Compound & Case & Functional & Remark & Result \\
\hline
3C-SiC crystal (F-43m) with 1.5×10²¹ beryllium atoms per cubic centimeter incorporated on 3.12% of its silicon sites & neutral impurities periodically arranged on sites of 3m symmetry, undoped crystal's r2SCAN cell dimensions, no spin-orbit interaction & r²SCAN & not checked against measurements; another form is close in energy, and other methods may prefer it; its carriers are neither clearly free nor bound & CBM energy of the doped crystal relative to the pristine CBM, after alignment at the host cores 0.147 eV; retained spectral weight at the conduction band minimum (CBM) 99 %; atom-projected weight of Be at the conduction band edge E$_{C}$ 0.6 %; spin splitting at the bottom of the conduction band (E$_{minority}$ − E$_{majority}$) 0.008 eV \\
As-doped 2H-MoTe$_{2}$ (P63/mmc, 6.25% of Te sites substituted, 1.6×10²¹ cm⁻³) & non-SOC calculation, bulk layered phase, ordered array of charge-neutral dopants, undoped lattice constants from r2SCAN+rVV10 & r²SCAN on r²SCAN+rVV10 geometries & not checked against measurements; its carriers are neither clearly free nor bound & CBM energy of the doped crystal relative to the pristine CBM, after alignment at the host cores 0.075 eV; retained spectral weight at the conduction band minimum (CBM) 93 %; atom-projected weight of As at the conduction band edge E$_{C}$ 0.5 % \\
3C-SiC crystal (F-43m) with 3.0×10²¹ thallium atoms per cubic centimeter incorporated on 6.25% of its silicon sites & periodically doped with neutral impurities, r2SCAN cell parameters from before doping, excluding SOC & HSE06 on r²SCAN geometries & not checked against measurements; its carriers are neither clearly free nor bound & CBM energy of the doped crystal relative to the pristine CBM, after alignment at the host cores 0.310 eV; retained spectral weight at the conduction band minimum (CBM) 89 %; atom-projected weight of Tl at the conduction band edge E$_{C}$ 6.1 % \\
β-Ga$_{2}$O$_{3}$ (C2/m) with substitutional Se_O at a concentration of 3.2×10²¹ cm⁻³ (5.56% of O sites) & dopants neutral and periodically arranged, site beside 3 Ga, 1 of which tetrahedral, cell fixed at undoped r2SCAN, no SOC & TASK on r²SCAN geometries & not checked against measurements & CBM energy of the doped crystal relative to the pristine CBM, after alignment at the host cores 0.247 eV; retained spectral weight at the conduction band minimum (CBM) 92 %; atom-projected weight of Se at the conduction band edge E$_{C}$ 2.7 % \\
4H-SiC (P63mc) with Be on 1.56% of the C sites (7.6×10²⁰ cm⁻³) & periodic array of neutral dopants, site beside 4 Si (quasi-cubic), at the undoped r2SCAN lattice, site symmetry 3m, no spin-orbit coupling & LAK on r²SCAN geometries & not checked against measurements; another form is close in energy, and other methods may prefer it & CBM energy of the doped crystal relative to the pristine CBM, after alignment at the host cores 0.061 eV; retained spectral weight at the conduction band minimum (CBM) 97 %; atom-projected weight of Be at the conduction band edge E$_{C}$ 0.8 %; spin splitting at the bottom of the conduction band (E$_{minority}$ − E$_{majority}$) 0.029 eV \\
InP (F-43m) with Sn on 6.25% of the P sites (1.2×10²¹ cm⁻³) & periodic array of neutral dopants, at the undoped r2SCAN+rVV10 lattice, no spin-orbit coupling & TASK on r²SCAN geometries & not checked against measurements; its carriers are neither clearly free nor bound & CBM energy of the doped crystal relative to the pristine CBM, after alignment at the host cores 0.132 eV; retained spectral weight at the conduction band minimum (CBM) 90 %; atom-projected weight of Sn at the conduction band edge E$_{C}$ 1.2 % \\
InGaZnO4 (R3m) with Sb on 25% of the Zn sites (3.1×10²¹ cm⁻³) & crystal with Ga and Zn in separate layers, periodic array of neutral dopants, at the undoped r2SCAN lattice, site symmetry 1, no spin-orbit coupling & HSE06 on r²SCAN geometries & not checked against measurements; the host is distorted throughout the cell; another form is close in energy, and other methods may prefer it & CBM energy of the doped crystal relative to the pristine CBM, after alignment at the host cores 0.484 eV; retained spectral weight at the conduction band minimum (CBM) 62 %; atom-projected weight of Sb at the conduction band edge E$_{C}$ 13 % \\
2H-MoTe2 (P63/mmc) with N on 1.56% of the Te sites (4.1×10²⁰ cm⁻³) & bulk layered crystal, periodic array of neutral dopants, at the undoped r2SCAN+rVV10 lattice, no spin-orbit coupling & LAK on r²SCAN+rVV10 geometries & not checked against measurements & CBM energy of the doped crystal relative to the pristine CBM, after alignment at the host cores 0.050 eV; retained spectral weight at the conduction band minimum (CBM) 88 %; atom-projected weight of N at the conduction band edge E$_{C}$ 0.2 %; spin splitting at the bottom of the conduction band (E$_{minority}$ − E$_{majority}$) 0.025 eV \\